| Formula | Case | Theory | Remark | Core-level Zn 2p binding-energy shift (relative to its element's mean in the defect-free film) [eV] |
|---|---|---|---|---|
| a-InGaZnO₄ | Zn atom (with a share of the trapped electrons; neighbours O at 1.97 and 2.07 Å; H at 2.02 Å; nearest metal In at 2.75 Å; 1.91 Å from the defect) at an O vacancy holding one H (charge -1; as H on metal; the missing O was bonded to 1 Ga and 2 Zn; nearest metals Ga at 1.7 Å, Zn at 1.9 Å, Zn at 2.1 Å, Ga at 3.2 Å and Ga at 3.6 Å) | HSE06 ΔSCF on r²SCAN geometries | not checked against measurements; a learned potential made the glass; it may ionize in a larger cell; metals trap two of the electrons, and in HSE06 such forms are almost never as stable as charge +1; without the cell's charged background, about 0.2 eV higher per unit of positive charge | 0.15 |